Computed values

Si(100)-(2×1), with one F on each dimer atom, recoil ejection of SiF from the surface, kick along the outward normal to the group SiF as a whole, which has 3 Si-Si bonds to the surface and whose Si lies 1.51 Å below the highest atom, 1.18 nm² cell at 0 K, one trajectory after a recoil of 8.553 eV | r2SCAN molecular dynamics | restoring force on SiF at 101.93 fs: 0.59 eV/Å | restoring force on SiF at 124.7 fs: 0.40 eV/Å